DFT results

Compound & Symmetry & System & Method & Remark & Result \\
\hline
LiAgP2Se6 & C2, monoclinic & cell parameters taken from LiAgP2Te6 & GGA-PBEsol & - & average nearest-neighbour interatomic distance 2.343 Å; avg. 1NN shell distance (Se site) 2.261 Å \\
MnZn4 & Im-3m, cubic & +2% axial strain along [001] at fixed cross-section & GGA-PBEsol & not the ground state & average nearest-neighbour interatomic distance 2.461 Å; minimum first-shell distance around Zn 2.461 Å; distance from zinc to the furthest atom in its first coordination sphere 2.461 Å \\
TaPO5 & C2/c & -3.6% biaxial strain in the (100) plane, other dimensions held & r2SCAN meta-GGA & - & average nearest-neighbour interatomic distance 1.626 Å; minimum first-shell distance around P 1.514 Å; distance from phosphorus to the furthest atom in its first coordination sphere 1.530 Å \\
TlFeO3 & R-3c, rhombohedral & - & GGA-PBE & - & average nearest-neighbour interatomic distance 2.033 Å; lattice parameter a 5.444 Å; lattice constant c 13.27 Å; ⟨d⟩ from the Fe site to its 6 NNs 1.979 Å \\
Ta3V7Ge6 & P-62m & +4.5% biaxial strain in the (10-10) plane, other dimensions held & GGA-PBEsol & - & average nearest-neighbour interatomic distance 2.559 Å; minimum first-shell distance around Ta 2.614 Å; distance from tantalum to the furthest atom in its first coordination sphere 3.375 Å \\
Sc3GaN4 & P3m1, trigonal & cell parameters taken from In3GaN4 & GGA-PBEsol & - & average nearest-neighbour interatomic distance 2.078 Å; ⟨d⟩ from the Sc site to its 4 NNs 2.126 Å \\
HfTiSi2 & Pmc2_1, orthorhombic & +2.4% axial strain along [100] at fixed cross-section & GGA-PBEsol & - & average nearest-neighbour interatomic distance 2.547 Å; minimum first-shell distance around Hf 2.624 Å; distance from hafnium to the furthest atom in its first coordination sphere 2.837 Å \\
Ni3Fe & R-3m, rhombohedral & +3% equibiaxial strain in (0001), other strain components zero & GGA-PBEsol & - & average nearest-neighbour interatomic distance 2.488 Å; minimum first-shell distance around Fe 2.487 Å; distance from iron to the furthest atom in its first coordination sphere 2.532 Å \\
sodium hexachloroniobate(V) (NaNbCl6) & - & 2D sheet, biaxial strain ε∥ = -1.5% & GGA-PBEsol & - & average nearest-neighbour interatomic distance 2.404 Å \\
ZrTiCrN3 & P3m1, trigonal & cell parameters taken from ZrTiMoN3 & GGA-PBEsol & - & average nearest-neighbour interatomic distance 2.145 Å; ⟨d⟩ from the Cr site to its 6 NNs 2.105 Å \\
As4S3Te3 & C2/m & on the lattice of Sb4S3Te3 & PBE+D3(BJ) & - & average nearest-neighbour interatomic distance 2.644 Å; avg. 1NN shell distance (As site) 2.737 Å \\
TaGeC2 & P6_3mc, hexagonal & cell parameters taken from TaSiC2 & DFT-LDA & - & average nearest-neighbour interatomic distance 1.960 Å; ⟨d⟩ from the Ge site to its 4 NNs 1.939 Å \\
GeSi3O8 & Cmmm & -2.25% uniaxial strain along [010], other dimensions held & GGA-PBE & - & average nearest-neighbour interatomic distance 1.788 Å; minimum first-shell distance around Si 1.778 Å; distance from silicon to the furthest atom in its first coordination sphere 1.822 Å \\
PbSe & - & sheet, +4.8% biaxial strain in its plane & GGA-PBEsol & - & average nearest-neighbour interatomic distance 2.753 Å; geometric thickness (center to center of the outermost atoms) 2.827 Å; minimum first-shell distance around Pb 2.753 Å; distance from lead to the furthest atom in its first coordination sphere 3.208 Å \\
In2TeSe & - & 2D sheet, biaxial strain ε∥ = +2% & r2SCAN meta-GGA & - & average nearest-neighbour interatomic distance 2.755 Å; geometric thickness (center to center of the outermost atoms) 3.930 Å; minimum first-shell distance around Te 2.858 Å; distance from tellurium to the furthest atom in its first coordination sphere 2.905 Å \\
manganese monotelluride (MnTe) & - & 2D sheet, cell parameters taken from CuTe & GGA-PBEsol & - & average nearest-neighbour interatomic distance 2.507 Å; geometric thickness (center to center of the outermost atoms) 3.610 Å; ⟨d⟩ from the Mn site to its 8 NNs 2.552 Å \\
LuYO3 & P3m1, trigonal & cell parameters taken from LaYO3 & GGA-PBEsol & - & average nearest-neighbour interatomic distance 2.301 Å; ⟨d⟩ from the Lu site to its 7 NNs 2.433 Å \\
PbZrBr6 & - & sheet, +1.5% biaxial strain in its plane & r2SCAN meta-GGA & - & average nearest-neighbour interatomic distance 2.694 Å; geometric thickness (center to center of the outermost atoms) 3.084 Å; minimum first-shell distance around Pb 3.032 Å; distance from lead to the furthest atom in its first coordination sphere 3.032 Å \\
Ba3ZrTi2O9 & P4/mmm, tetragonal & +4.5% [100]/[001] shear strain & GGA-PBEsol & - & average nearest-neighbour interatomic distance 2.144 Å; minimum first-shell distance around Ti 1.935 Å; distance from titanium to the furthest atom in its first coordination sphere 2.031 Å \\
wurtzite AlN & P63mc & +3.38% shear strain between [1-100] and [0001] & GGA-PBEsol & - & average nearest-neighbour interatomic distance 1.886 Å; minimum first-shell distance around N 1.885 Å; distance from nitrogen to the furthest atom in its first coordination sphere 1.904 Å \\
NbWGe2Si2 & Cm, monoclinic & +2% equibiaxial strain in (001), other strain components zero & GGA-PBEsol & - & average nearest-neighbour interatomic distance 2.686 Å; minimum first-shell distance around Nb 2.699 Å; distance from niobium to the furthest atom in its first coordination sphere 2.829 Å \\
Ca3SiTe & P3m1 & on the lattice of Ca3SiSe & r2SCAN meta-GGA & - & average nearest-neighbour interatomic distance 3.023 Å; ⟨d⟩ from the Te site to its 7 NNs 3.292 Å \\
YTaO4 & P21/c & on the lattice of LaTaO4 & GGA-PBE & - & average nearest-neighbour interatomic distance 2.010 Å; ⟨d⟩ from the Y site to its 8 NNs 2.586 Å \\
wurtzite AlAs & P63mc & on the lattice of GaAs & GGA-PBEsol & - & average nearest-neighbour interatomic distance 2.448 Å; ⟨d⟩ from the Al site to its 4 NNs 2.451 Å \\
K6CSe & P-6m2, hexagonal & - & GGA-PBEsol & - & average nearest-neighbour interatomic distance 3.120 Å; lattice parameter a 5.638 Å; lattice constant c 9.841 Å; avg. 1NN shell distance (K site) 3.350 Å \\
ZnGeSi2O7 & C2, monoclinic & cell parameters taken from ZnSnSi2O7 & GGA-PBEsol & - & average nearest-neighbour interatomic distance 1.720 Å; ⟨d⟩ from the Ge site to its 6 NNs 1.964 Å \\
GeSiAs2Cl2 & C2, monoclinic & +2.25% equibiaxial strain in (001), other strain components zero & PBE+D3(BJ) & - & average nearest-neighbour interatomic distance 2.180 Å; minimum first-shell distance around Cl 2.092 Å; distance from chlorine to the furthest atom in its first coordination sphere 2.092 Å \\
TaWCo3Cu & R3m, rhombohedral & +1% equibiaxial strain in (0001), other strain components zero & DFT-LDA & - & average nearest-neighbour interatomic distance 2.438 Å; minimum first-shell distance around Cu 2.314 Å; distance from copper to the furthest atom in its first coordination sphere 2.322 Å \\
CdZn5O6 & Cm, monoclinic & cell parameters taken from CoZn5O6 & GGA-PBE & - & average nearest-neighbour interatomic distance 1.974 Å; ⟨d⟩ from the Cd site to its 4 NNs 2.149 Å \\
ScCu2AlO4 & C2/m, monoclinic & +2.25% [010]/[100] shear strain & GGA-PBEsol & - & average nearest-neighbour interatomic distance 1.882 Å; minimum first-shell distance around Cu 1.845 Å; distance from copper to the furthest atom in its first coordination sphere 1.847 Å \\
GaAl2PAs2 & Cm, monoclinic & -2.25% equibiaxial strain in (001), other strain components zero & GGA-PBEsol & - & average nearest-neighbour interatomic distance 2.360 Å; minimum first-shell distance around P 2.330 Å; distance from phosphorus to the furthest atom in its first coordination sphere 2.348 Å \\
Ta4NbC5 & R-3m, rhombohedral & -1.5% equibiaxial strain in (0001), other strain components zero & GGA-PBE & - & average nearest-neighbour interatomic distance 2.214 Å; minimum first-shell distance around C 2.207 Å; distance from carbon to the furthest atom in its first coordination sphere 2.225 Å \\